DFT results

Formula & Symmetry & Case & Method & Remark & Work function [eV] \\
\hline
(010)-oriented In$_{2}$Mg$_{5}$Sr surface & No. 71 & 13.0 Å thick & HSEsol & - & 3.56 \\
(11$\bar{2}$0)-oriented Cu$_{2}$AgCo surface & No. 160 & 6.5 Å thick & PBEsol & - & 4.46 \\
Rh$_{2}$Ti & - & (010) slab, thickness: approx. 8 Å & vdW-DF3-opt2 & - & 4.74 \\
(010)-oriented Zn$_{6}$Ag$_{5}$Au surface & No. 65 & 6.6 Å thick & PBEsol & - & 4.65 \\
HfTaS2Se2 & C2/m & ultrathin sheet, 1 ML & r²SCAN+D3(BJ) & doubtful & 5.05 \\
(11$\bar{2}$0)-oriented InSbSe$_{2}$ surface & No. 166 & 10.4 Å thick & r2SCAN & - & 4.09 \\
(110)-oriented Sn$_{2}$Au$_{3}$Pd$_{2}$ surface & No. 12 & 9.8 Å thick & PBEsol & - & 4.57 \\
(110)-oriented AlRh$_{2}$Nb surface & No. 123 & 6.1 Å thick & PBEsol & - & 4.61 \\
Ni$_{3}$Sr$_{2}$ & - & (110) slab, t ≈ 9 Å, outermost Sr atoms replaced with Ca & PBEsol & - & 3.22 \\
(001)-oriented Sr$_{2}$O$_{5}$I surface & No. 5 & 5.6 Å thick & r2SCAN & - & 3.43 \\
(010)-oriented Zn$_{2}$AuCa surface & No. 63 & 9.9 Å thick & LDA & - & 3.05 \\
(10$\bar{1}$0)-oriented ReTaSi surface & No. 189 & 17.8 Å thick & LDA & - & 4.77 \\
(001)-oriented TaTi$_{2}$Ge$_{6}$ surface & No. 21 & 13.5 Å thick & PBEsol & - & 4.13 \\
(10$\bar{1}$0)-oriented WTaGe surface & No. 189 & 18.3 Å thick & HSE06 & - & 4.62 \\
(001)-oriented TcUC$_{2}$ surface & No. 62 & 11.0 Å thick & r2SCAN & - & 4.71 \\
(110)-oriented ZnAgZr$_{4}$ surface & No. 123 & 9.2 Å thick & HISS+SOC & - & 4.16 \\
(110)-oriented Cu$_{4}$BaP$_{2}$ surface & No. 12 & 7.6 Å thick & r2SCAN & - & 4.46 \\
Nb8Ge & Fmmm & (110) surface, 8.3 Å film & HSE06 & - & 3.83 \\
(001)-oriented Ni$_{8}$ScP$_{2}$ surface & No. 12 & 13.4 Å thick & r2SCAN & - & 4.61 \\
Au$_{3}$Zr$_{2}$Mg & - & (101) slab, ~12 Å thick ({301} of the parent tetragonal lattice), outermost Au replaced by Hg & optPBE-vdW & - & 4.02 \\
(001)-oriented VO surface & No. 129 & 13.4 Å thick & HSE06 & doubtful & 3.07 \\
(0001)-oriented Nb$_{3}$C$_{2}$ surface & No. 167 & 7.5 Å thick & HSE06 & - & 4.69 \\
(110)-oriented Pd$_{3}$Ca$_{2}$ surface & No. 64 & 4.7 Å thick & r2SCAN & - & 3.61 \\
Sc$_{2}$Sb$_{2}$Se$_{3}$Te$_{3}$ & No. 8 & atomically thin sheet, 3-layer stack & rVV10 & doubtful & 4.23 \\
MgLaZnIn & F-43m & (110) surface, 12.8 Å film & MS-B86bl & - & 3.60 \\
(110)-oriented ZnIr$_{2}$V surface & No. 123 & 9.9 Å thick & r2SCAN & - & 5.03 \\
(110)-oriented full-Heusler PbPd$_{2}$Sc surface & - & 7.0 Å thick & LDA & - & 4.38 \\
(100)-oriented RuZr$_{2}$Ge$_{2}$ surface & No. 127 & 9.7 Å thick & r²SCAN+D3(BJ) & - & 3.97 \\
(001)-oriented GaPt$_{3}$Fe surface & No. 15 & 4.4 Å thick & r2SCAN & - & 5.02 \\
(100)-oriented Zn$_{4}$Rh$_{2}$Mg$_{3}$ surface & No. 12 & 4.2 Å thick & PBEsol & - & 4.04 \\
TiNiAl2 & - & (001) film, about 12 Å thick (on the ordered crystal's own axes) & HSE06 & - & 3.99 \\
(010)-oriented Ag$_{2}$Te$_{2}$Se surface & No. 12 & 8.2 Å thick & HISS & - & 5.45 \\